| compound | case | method | remark | result |
|---|---|---|---|---|
| indium gallium oxide (amorphous, 1 In per 2 Ga) | In atom (bonded to 6 O; to 5 O without the defect; 3.38 Å from the defect) at interstitial H (charge +1; as a hydroxyl; nearest metals Ga at 2.4 Å, In at 2.6 Å, Ga at 3.1 Å, Ga at 3.2 Å and In at 3.2 Å) | DFT-r2SCAN | such values missed their lab check, which had only other elements; a learned potential made the glass; includes a lasting rearrangement of the glass | C_Q(¹¹⁵In) -159 MHz; asymmetry parameter of the nuclear quadrupole interaction 0.51 |
| amorphous In-Ga-Zn-O (In:Ga:Zn = 3:2:1) | In atom (bonded to 6 O; 2.68 Å from the defect) at interstitial H (charge -1; as a hydroxyl; nearest metals Ga at 2.3 Å, Zn at 2.6 Å, In at 2.7 Å, Ga at 2.7 Å and Ga at 3.0 Å) | LAK on r2SCAN geometries | such values missed their lab check, which had only other elements; a learned potential made the glass; it may ionize in a larger cell; metals trap two of the electrons, and in HSE06 such forms are almost never as stable as charge +1 | C_Q(¹¹⁵In) 155 MHz |